First-principles data

Task: estimate the RPBE+D3 result for tetragonal Na2Zn2CSe (P4mm, tetragonal) ([001] axis strained uniaxially by +2.4%).
Answer: directionally averaged hole effective mass (harmonic mean) 0.807 mₑ

Q: What does LDA (VWN) give for rhombohedral PbCdSSe (R3m, rhombohedral)?
A: The directionally averaged hole effective mass (harmonic mean) is 0.417 mₑ.

Task: estimate the DFT (r2SCAN) result for SnSiC2 (P3m1) (-3% uniaxial strain along [0001]).
Answer: directionally averaged hole effective mass (harmonic mean) 0.496 mₑ

Q: What does DFT (LDA) give for ScGaN2 (P-4m2) (+1.5% uniaxial strain along [100])?
A: The directionally averaged hole effective mass (harmonic mean) is 1.242 mₑ, the strain energy Es is 1.621 meV/atom and the uniaxial stress σ (positive in tension) is 2.720 GPa.

Experimentally, ZnGeP2 (I-42d) has a hole mass of 0.5 m_e (chalcopyrite).
Q: What does optB88-vdW give for chalcopyrite-type zinc germanium phosphide?
A: The directionally averaged hole effective mass (harmonic mean) is 0.171 mₑ.

Q: What does DFT (LDA) give for cubic ZrSn3C4 (P-43m, cubic) (uniaxial [001] strain of +1.5%, laterally clamped) (remark: doubtful)?
A: The directionally averaged hole effective mass (harmonic mean) is 0.709 mₑ.

Q: What does DFT (r2SCAN) give for cubic WO3 (tungsten trioxide) (Pm-3m, cubic) ((001)-plane biaxial strain: +1%) (remark: doubtful)?
A: The directionally averaged hole effective mass (harmonic mean) is 1.688 mₑ.

Q: What does DFT (r2SCAN) give for rhombohedral LuSbO3 (R-3, rhombohedral)?
A: The directionally averaged hole effective mass (harmonic mean) is 3.158 mₑ.

Task: estimate the revPBE+D3(BJ) result for GaAl3As4 (Cm) (+3% shear strain between [001] and [010]).
Answer: directionally averaged hole effective mass (harmonic mean) 0.240 mₑ

Task: estimate the DFT (LDA) result for cubic perovskite calcium hafnate (remark: doubtful).
Answer: directionally averaged hole effective mass (harmonic mean) 1.210 mₑ

Q: What does DFT (PBE) give for orthorhombic ZnGeN2 (Pna21) (-2.4% biaxial strain in the (010) plane)?
A: The directionally averaged hole effective mass (harmonic mean) is 0.491 mₑ, the strain energy Es is 14.38 meV/atom and the half-trace of the in-plane stress tensor (compression negative) is -8.137 GPa.

Task: estimate the DFT (PBE) result for hexagonal NaLiSO4 (lithium sodium sulfate) (P6_3, hexagonal).
Answer: directionally averaged hole effective mass (harmonic mean) 3.199 mₑ